Simulation summary

HISS gives O vacancy with added H near the amorphous HfO2/amorphous Al2O3 interface (0.9 Å into the amorphous HfO2 from interface 1) (remark: one site in one model; a metastable level in HSE06; the passivant doesn't stay bonded at the defect; includes a wider rearrangement of the stack; the same calculation in HSE06 missed its lab check) a transition level above valence band of amorphous HfO2 (+2/+1) of 1.86 eV.

HISS gives the oxygen vacancy with 2 adjacent Hf replaced by 2 La near the interface between amorphous HfO2 and amorphous SiO2 (1.2 Å into the amorphous HfO2 from interface 1) (remark: one site in one model; a nearby site is lower; a lower state of another sort isn't counted; the same calculation in HSE06 missed its lab check) a transition level above valence band of amorphous HfO2 (0/-1) of 4.43 eV.